compound & space group & functional & remark & F vacancy migration barrier for 3D diffusion (HSE06) [eV] \\
\hline
barium fluorogermanate (BaGeF6) & No. 166 & a search for hops corrected in HSE06 (with a learned potential, which alone relaxed some or all structures) & - & 0.844 \\
calcium silver fluoride CaAgF4 & No. 140 & a search for hops corrected in HSE06 (with a learned potential, which alone relaxed some or all structures) & here with no correction for the supercell's size & 0.878 \\